## ordered NbAs0.375P0.625 (space group Amm2), neutral missing niobium atom (site 6 of 6), 32-atom host supercell
HSE06 results
computed HOMO-LUMO energy gap ΔEHL: 0.000 eV